First-principles data

Formula, Space group, System, measured, Method, Remark, Result
CoCu6, C2/m, -, -, PBEsol, -, lowest optical phonon at the zone centre (negative if imaginary) 113.4 cm⁻¹
NpCo2Ge2, I4/mmm, -, -, HISS, "doubtful: the cells may be in different spin or electronic states, so their differences needn't come from the stated change", net moment 0.64 μB/atom
Cd2ZnS2Se, P3m1, at 1.5 GPa, -, PBEsol, -, hole mass (harmonic mean over directions) 0.259 m_e
WO3, P21/c, -, "WO3 (yellow, P21/c): formation enthalpy -840 kJ/mol (298 K)", PBEsol, -, energy of formation -2.19 eV/atom
LaOs2Ge2, I4/mmm, -, -, r2SCAN, -, energy of formation -0.47 eV/atom
Ba2SrAlO, P4/mmm, constrained to the Ba2SrInO lattice, -, LDA, -, bulk modulus 41 GPa
RhSbS, Pmn21, +1.5% axial strain in the [100] direction, -, HSEsol, -, computed smallest direct gap 1.500 eV
Ni9ZnSn2, P4/mmm, -, -, PBEsol, -, net moment 0.12 μB/atom
La2CoIr3B4C2, P42/mcm, -, -, BEEF-vdW, doubtful: it includes the strain energy of another functional's geometry, energy relative to the C222 order -0.276 meV/atom
Rb4NaInLi2Te4, I-42m, -, -, PET-OMat-S (machine-learned potential), -, lowest optical phonon at the zone centre (negative if imaginary) 27.68 cm⁻¹
In3Ga2AlP6, Pm, -, -, r2SCAN, -, volume 22.9 Å³/atom
ordered PtS0.2Se0.8Te, P3m1, -, -, TM, -, density of states within about 0.4 eV of the Fermi level 0.370 states/eV per atom